Simulation summary

Calculations on Sr2MgAu4Ga3 in P-4m2 with r²SCAN yield a shear modulus of 19.3 GPa, a Young's modulus of 53.1 GPa, a Poisson ratio of 0.38, a density of 9.08 g/cm³, a hydrostatic bulk modulus of 71.5 GPa and a universal anisotropy index of 0.75.

With r²SCAN, we obtain for Sc2Os5B4 in Pbam a permittivity at 633 nm (ε1) of 25 and a permittivity at 633 nm (ε2) of 16.